monoclinic ordered ScTa$_{0.5}$Nb$_{0.5}$O$_{4}$ [P2] was studied in PBE, where its G$_{H}$ equals 67.84 GPa, its E$_{Hill}$ equals 179.8 GPa, its frequency of the highest optical mode at Γ in the computed cell equals 794.2 cm-1, its enthalpy of mixing ΔH$_{mix}$ from the P2/c end members ScTaO$_{4}$ and ScNbO$_{4}$ equals -0.003 meV/atom, its Hill-averaged Poisson ratio equals 0.325 and its isotropic aggregate V$_{P}$ equals 6.771 km/s.

Within EAM (force field), tetragonal Fe$_{2}$CoNi [P4/mmm] (remark: doubtful: it relaxed to a cell whose proportions differ from the given one's by over 8%) is found to have a G$_{H}$ of 54.22 GPa, an E$_{Hill}$ of 145.8 GPa, an elastic modulus C$_{11}$ of 177.3 GPa, an elastic modulus C$_{12}$ of 145.9 GPa, an elastic modulus C$_{13}$ of 146.4 GPa and an elastic modulus C$_{33}$ of 177.8 GPa.

PdSeS [Pca21] was studied in PBEsol (remark: doubtful), where its G$_{H}$ equals 23.50 GPa, its E$_{Hill}$ equals 60.24 GPa, its Hill-averaged Poisson ratio equals 0.282, its isotropic aggregate V$_{P}$ equals 3.553 km/s, its v$_{t}$ (polycrystal) equals 1.958 km/s and its Θ$_{D}$ (elastic) equals 240.8 K.

triclinic CuNiZn$_{2}$S$_{8}$ [P-1] was studied in PET-OMat-S (machine-learned potential), where its G$_{H}$ equals 33.93 GPa, its E$_{Hill}$ equals 88.24 GPa, its frequency of the highest optical mode at Γ in the computed cell equals 484.1 cm-1, its enthalpy of mixing ΔH$_{mix}$ from the P21/c end members NiZnS$_{4}$ and CuZnS$_{4}$ equals -5.922 meV/atom, its Hill-averaged Poisson ratio equals 0.300 and its isotropic aggregate V$_{P}$ equals 5.326 km/s.

Within PET-OMAD-S (machine-learned potential), orthorhombic Sc$_{3}$CuAu$_{2}$Si$_{3}$ [Amm2] is found to have a G$_{H}$ of 67.65 GPa, an E$_{Hill}$ of 170.8 GPa, a frequency of the highest optical mode at Γ in the computed cell of 352.8 cm-1, an enthalpy of mixing ΔH$_{mix}$ from the P31m end members ScCuSi and ScAuSi of -6.548 meV/atom, a Hill-averaged Poisson ratio of 0.262 and an isotropic aggregate V$_{P}$ of 5.236 km/s.

Within PET-OMat-S (machine-learned potential), rhombohedral ordered In$_{0.6}$Ga$_{0.4}$P$_{0.8}$As$_{0.2}$ [R3m] is found to have a G$_{H}$ of 34.16 GPa, an E$_{Hill}$ of 86.25 GPa, an elastic modulus C$_{11}$ of 110.2 GPa, an elastic modulus C$_{12}$ of 37.85 GPa, an elastic modulus C$_{13}$ of 30.53 GPa and an elastic modulus C$_{33}$ of 126.9 GPa.

Within PET-OMAD-S (machine-learned potential), orthorhombic SrAgAu$_{4}$ [Cmmm] is found to have a G$_{H}$ of 32.56 GPa, an E$_{Hill}$ of 88.14 GPa, a frequency of the highest optical mode at Γ in the computed cell of 190.8 cm-1, an enthalpy of mixing ΔH$_{mix}$ from the P6/mmm end members SrAg$_{5}$ and SrAu$_{5}$ of -22.56 meV/atom, a Hill-averaged Poisson ratio of 0.353 and an isotropic aggregate V$_{P}$ of 3.301 km/s.

Within PET-OMat-S (machine-learned potential), monoclinic ScGaYAlN$_{4}$ [Pm] is found to have a G$_{H}$ of 44.52 GPa, an E$_{Hill}$ of 120.7 GPa, a frequency of the highest optical mode at Γ in the computed cell of 729.0 cm-1, a Hill-averaged Poisson ratio of 0.356, an isotropic aggregate V$_{P}$ of 6.734 km/s and a v$_{t}$ (polycrystal) of 3.185 km/s.

Within MACE-MPA-0 (machine-learned potential), trigonal Ga$_{6}$PN$_{5}$ [P31m] is found to have a G$_{H}$ of 70.48 GPa, an E$_{Hill}$ of 175.5 GPa, a frequency of the highest optical mode at Γ in the computed cell of 524.7 cm-1, an enthalpy of mixing ΔH$_{mix}$ from the P63mc end members GaN and GaP of 152.4 meV/atom, a Hill-averaged Poisson ratio of 0.245 and an empirical Vickers hardness estimate of 10.64 GPa.

Within PET-OMat-S (machine-learned potential), Pt3LiPd [P2/m] is found to have a G$_{H}$ of 69.70 GPa, an E$_{Hill}$ of 184.5 GPa, a frequency of the highest optical mode at Γ in the computed cell of 369.9 cm-1 and an enthalpy of mixing ΔH$_{mix}$ from the R-3m end members Pt$_{3}$Pd$_{2}$ and Pt$_{3}$Li$_{2}$ of -63.07 meV/atom.

trigonal MgZn$_{5}$O$_{6}$ [P31m] was studied in SevenNet-l3i5 (machine-learned potential), where its G$_{H}$ equals 40.08 GPa, its E$_{Hill}$ equals 108.8 GPa, its frequency of the highest optical mode at Γ in the computed cell equals 513.9 cm-1, its enthalpy of mixing ΔH$_{mix}$ from the P63mc end members ZnO and MgO equals -3.868 meV/atom, its Hill-averaged Poisson ratio equals 0.358 and its isotropic aggregate V$_{P}$ equals 6.016 km/s.

cubic CsRbPtI$_{6}$ [F-43m] was studied in PET-MAD-S 1.6 (machine-learned potential), where its G$_{H}$ equals 6.04 GPa, its E$_{Hill}$ equals 15.09 GPa, its frequency of the highest optical mode at Γ in the computed cell equals 179.9 cm-1, its enthalpy of mixing ΔH$_{mix}$ from the Fm-3m end members Cs$_{2}$PtI$_{6}$ and Rb$_{2}$PtI$_{6}$ equals 0.648 meV/atom, its Hill-averaged Poisson ratio equals 0.249 and its isotropic aggregate V$_{P}$ equals 1.859 km/s.

Within PET-OMAD-S (machine-learned potential), monoclinic In$_{3}$GaN$_{3}$As [Cm] is found to have a G$_{H}$ of 38.28 GPa, an E$_{Hill}$ of 101.6 GPa, a frequency of the highest optical mode at Γ in the computed cell of 529.6 cm-1, an enthalpy of mixing ΔH$_{mix}$ from the Cm end members In$_{4}$N$_{3}$As and Ga$_{4}$N$_{3}$As of 26.32 meV/atom, a Hill-averaged Poisson ratio of 0.327 and an empirical Vickers hardness estimate of 5.780 GPa.

Within PET-OMat-S (machine-learned potential), tetragonal ordered GaSb$_{0.25}$As$_{0.5}$P$_{0.25}$ [P-42m] is found to have a G$_{H}$ of 37.48 GPa, an E$_{Hill}$ of 92.33 GPa, a frequency of the highest optical mode at Γ in the computed cell of 306.6 cm-1, an enthalpy of mixing ΔH$_{mix}$ from the P-43m end members Ga$_{4}$As$_{3}$P and Ga$_{4}$Sb$_{3}$P of 18.72 meV/atom, a Hill-averaged Poisson ratio of 0.232 and an empirical Vickers hardness estimate of 5.660 GPa.

monoclinic ordered PbS$_{0.5}$Se$_{0.25}$Te$_{0.25}$ [P2/m] was studied in MACE-MPA-0 (machine-learned potential), where its G$_{H}$ equals 21.80 GPa, its E$_{Hill}$ equals 55.97 GPa, its Hill-averaged Poisson ratio equals 0.284, its isotropic aggregate V$_{P}$ equals 3.083 km/s, its v$_{t}$ (polycrystal) equals 1.694 km/s and its Θ$_{D}$ (elastic) equals 180.8 K.

ZnCdP2O7 [C2] was studied in MACE-MPA-0+D3(BJ) (machine-learned potential), where its G$_{H}$ equals 44.38 GPa, its E$_{Hill}$ equals 118.4 GPa, its frequency of the highest optical mode at Γ in the computed cell equals 1066 cm-1, its Hill-averaged Poisson ratio equals 0.334, its isotropic aggregate V$_{P}$ equals 6.253 km/s and its v$_{t}$ (polycrystal) equals 3.124 km/s.

Within MACE-MPA-0+D3(BJ) (machine-learned potential), rhombohedral Sb$_{2}$STe$_{2}$ [R3m] is found to have a G$_{H}$ of 19.16 GPa, an E$_{Hill}$ of 50.62 GPa, an elastic modulus C$_{11}$ of 75.56 GPa, an elastic modulus C$_{12}$ of 32.16 GPa, an elastic modulus C$_{13}$ of 37.19 GPa and an elastic modulus C$_{33}$ of 61.30 GPa.

Within SevenNet-l3i5 (machine-learned potential), Sc4O3Se3 [R32] is found to have a G$_{H}$ of 25.96 GPa, an E$_{Hill}$ of 71.49 GPa, an elastic modulus C$_{11}$ of 147.5 GPa, an elastic modulus C$_{12}$ of 111.2 GPa, an elastic modulus C$_{13}$ of 67.78 GPa and an elastic modulus C$_{33}$ of 111.0 GPa.

orthorhombic Al$_{2}$GaAs$_{3}$ [Cmc2$_{1}$] was studied in GFN1-xTB (tight binding), where its G$_{H}$ equals 29.33 GPa, its E$_{Hill}$ equals 76.23 GPa, its frequency of the highest optical mode at Γ in the computed cell equals 334.3 cm-1 and its enthalpy of mixing ΔH$_{mix}$ from the P63mc end members GaAs and AlAs equals -26.32 meV/atom.

Within PET-OMAD-S (machine-learned potential), monoclinic YSc$_{2}$AlN$_{4}$ [P2/m] is found to have a G$_{H}$ of 127.8 GPa and an E$_{Hill}$ of 313.7 GPa.

tetragonal RuCuAl$_{4}$ [P4/mmm] was studied in PET-OMAD-S (machine-learned potential), where its G$_{H}$ equals 38.73 GPa, its E$_{Hill}$ equals 103.4 GPa, its elastic modulus C$_{11}$ equals 152.1 GPa, its elastic modulus C$_{12}$ equals 78.19 GPa, its elastic modulus C$_{13}$ equals 81.98 GPa and its elastic modulus C$_{33}$ equals 150.0 GPa.

Within PET-OMat-S (machine-learned potential), tetragonal Co$_{3}$Ni$_{3}$Sb$_{2}$ [P4mm] is found to have a G$_{H}$ of 87.11 GPa, an E$_{Hill}$ of 224.3 GPa, an elastic modulus C$_{11}$ of 277.1 GPa, an elastic modulus C$_{12}$ of 125.4 GPa, an elastic modulus C$_{13}$ of 129.2 GPa and an elastic modulus C$_{33}$ of 262.8 GPa.

Within PET-OMat-S (machine-learned potential), hexagonal HfNb$_{2}$Mo$_{3}$N$_{6}$ [P-62m] is found to have a G$_{H}$ of 186.1 GPa, an E$_{Hill}$ of 468.2 GPa, a frequency of the highest optical mode at Γ in the computed cell of 599.2 cm-1, an enthalpy of mixing ΔH$_{mix}$ from the P-6m2 end members NbMoN$_{2}$ and HfMoN$_{2}$ of -17.90 meV/atom, a Hill-averaged Poisson ratio of 0.258 and an isotropic aggregate V$_{P}$ of 7.751 km/s.

Within GFN1-xTB (tight binding), Ge5Si7 [P3m1] is found to have a G$_{H}$ of 39.25 GPa, an E$_{Hill}$ of 100.8 GPa, an elastic modulus C$_{11}$ of 138.1 GPa, an elastic modulus C$_{12}$ of 53.43 GPa and an elastic modulus C$_{13}$ of 40.66 GPa.

Within PET-OMAD-S (machine-learned potential), trigonal In$_{2}$GaSb$_{3}$ [P3m1] is found to have a G$_{H}$ of 22.35 GPa, an E$_{Hill}$ of 57.35 GPa, an elastic modulus C$_{11}$ of 77.64 GPa, an elastic modulus C$_{12}$ of 28.42 GPa, an elastic modulus C$_{13}$ of 25.18 GPa and an elastic modulus C$_{33}$ of 83.38 GPa.

Within PET-OMat-S (machine-learned potential), monoclinic Sn$_{2}$Si$_{3}$CGe$_{4}$ [Cm] is found to have a G$_{H}$ of 37.57 GPa, an E$_{Hill}$ of 95.07 GPa, a frequency of the highest optical mode at Γ in the computed cell of 664.4 cm-1 and an enthalpy of mixing ΔH$_{mix}$ from the Imm2 end members Si$_{5}$CGe$_{4}$ and Sn$_{5}$CGe$_{4}$ of 57.44 meV/atom.

Within PET-OMAD-S (machine-learned potential), Pt5Rh3 [I4/mmm] is found to have a G$_{H}$ of 105.8 GPa, an E$_{Hill}$ of 280.4 GPa, a frequency of the highest optical mode at Γ in the computed cell of 220.3 cm-1, a mixing energy relative to Rh and Pt in the Fm-3m structure of -21.60 meV/atom, a Hill-averaged Poisson ratio of 0.325 and an isotropic aggregate V$_{P}$ of 4.698 km/s.

Within SevenNet-l3i5 (machine-learned potential), rhombohedral ordered Mg$_{0.25}$Zn$_{0.75}$SiN$_{2}$ [R-3m] is found to have a G$_{H}$ of 79.30 GPa, an E$_{Hill}$ of 214.8 GPa, an elastic modulus C$_{11}$ of 507.2 GPa, an elastic modulus C$_{12}$ of 197.6 GPa, an elastic modulus C$_{13}$ of 102.1 GPa and an elastic modulus C$_{33}$ of 426.5 GPa.

Within EAM (force field), tetragonal FeCoNiAl [P4mm] is found to have a G$_{H}$ of 54.44 GPa, an E$_{Hill}$ of 143.4 GPa, an elastic modulus C$_{11}$ of 162.4 GPa, an elastic modulus C$_{12}$ of 120.9 GPa, an elastic modulus C$_{13}$ of 110.5 GPa and an elastic modulus C$_{33}$ of 165.1 GPa.

Within Stillinger-Weber (force field), monoclinic ordered Zn$_{0.125}$Hg$_{0.375}$Cd$_{0.5}$Te [C2] is found to have a G$_{H}$ of 17.97 GPa, an E$_{Hill}$ of 47.44 GPa, a frequency of the highest optical mode at Γ in the computed cell of 247.9 cm-1, an enthalpy of mixing ΔH$_{mix}$ from the I-42d end members ZnCdTe$_{2}$ and HgCdTe$_{2}$ of 2.295 meV/atom, a Hill-averaged Poisson ratio of 0.320 and an isotropic aggregate V$_{P}$ of 3.185 km/s.

orthorhombic ordered K$_{0.5}$Na$_{0.5}$Ta$_{0.5}$Nb$_{0.5}$O$_{3}$ [Pmmm] was studied in MACE-MPA-0 (machine-learned potential), where its G$_{H}$ equals 101.4 GPa, its E$_{Hill}$ equals 254.8 GPa, its frequency of the highest optical mode at Γ in the computed cell equals 864.0 cm-1, its Hill-averaged Poisson ratio equals 0.256, its isotropic aggregate V$_{P}$ equals 7.484 km/s and its v$_{t}$ (polycrystal) equals 4.284 km/s.

Within SevenNet-0+D3(BJ) (machine-learned potential), cubic ordered SrZr$_{0.25}$Ti$_{0.75}$O$_{3}$ [Im-3m] is found to have a G$_{H}$ of 98.87 GPa, an E$_{Hill}$ of 249.0 GPa, a frequency of the highest optical mode at Γ in the computed cell of 852.3 cm-1, a Hill-averaged Poisson ratio of 0.259, an isotropic aggregate V$_{P}$ of 7.721 km/s and a v$_{t}$ (polycrystal) of 4.402 km/s.